formula; symmetry; system; method; remark; result
Cr3Co4Sn2; P-3m1; -; PBEsol; not the ground state; "density 9.123 g/cm³; mean distance to the nearest neighbour 2.486 Å; lattice constant a 4.128 Å; lattice constant c 7.761 Å; mean distance from the Cr site to its 14 nearest neighbours 2.710 Å"
CrV2WN4; P3m1; P3m1 site ordering, fraction of unlike pairs = 14%; r²SCAN; -; "density 9.180 g/cm³; mean distance to the nearest neighbour 2.073 Å; lattice constant a 2.775 Å; lattice constant c 21.36 Å"
SiSe (silicon monoselenide); F-43m; -; r2SCAN+rVV10; -; "density 3.177 g/cm³; mean distance to the nearest neighbour 2.629 Å; lattice constant a 6.071 Å; shortest distance from Si to another atom 2.629 Å"
Fe5RhCu2; I4/mmm; -; PBEsol; -; "density 9.076 g/cm³; mean distance to the nearest neighbour 2.534 Å; lattice constant a 5.069 Å; lattice constant c 7.252 Å; mean distance from the Cu site to its 12 nearest neighbours 2.544 Å"
W4Ru5Ag; C2/m; -; r²SCAN; -; "density 15.19 g/cm³; mean distance to the nearest neighbour 2.642 Å; lattice constant a 13.99 Å; lattice constant b 3.966 Å; lattice constant c 5.404 Å; β of the conventional cell 100.3 °"
Ba4GeTeIBr; Imma; Imma site ordering, fraction of unlike pairs = 100%; HSE06; -; "density 4.614 g/cm³; mean distance to the nearest neighbour 3.362 Å; lattice constant a 9.825 Å; lattice constant b 14.06 Å; lattice constant c 9.964 Å"
Ta4Ru2NiAl9; P4mm; -; r²SCAN; -; "density 8.426 g/cm³; mean distance to the nearest neighbour 2.720 Å; lattice constant a 3.902 Å; lattice constant c 15.89 Å; mean distance from the Ta site to its 12 nearest neighbours 2.778 Å"
TlVN2; Fd-3m; -; PBEsol; -; "density 6.852 g/cm³; mean distance to the nearest neighbour 2.179 Å; lattice constant a 8.190 Å; mean distance from the Tl site to its 20 nearest neighbours 3.456 Å"
Zr2VAu; P4/mmm; -; r²SCAN; -; "density 9.438 g/cm³; mean distance to the nearest neighbour 2.880 Å; lattice constant a 3.338 Å; lattice constant c 6.795 Å; mean distance from the V site to its 8 nearest neighbours 2.850 Å"
Rh7Ag; Fm-3m; -; r²SCAN; -; "density 12.19 g/cm³; mean distance to the nearest neighbour 2.712 Å; lattice constant a 7.670 Å; mean distance from the Ag site to its 12 nearest neighbours 2.712 Å"
C7H8N4Te; P2_1; -; r2SCAN+D3(BJ); -; "density 2.080 g/cm³; mean distance to the nearest neighbour 1.208 Å; lattice constant a 4.376 Å; lattice constant b 5.767 Å; lattice constant c 17.45 Å; β of the conventional cell 90.03 °"
Ni6Ag2SnPb11; Pm; -; r²SCAN; -; "density 11.01 g/cm³; mean distance to the nearest neighbour 2.735 Å; lattice constant a 7.747 Å; lattice constant b 4.432 Å; lattice constant c 13.27 Å; β of the conventional cell 101.0 °"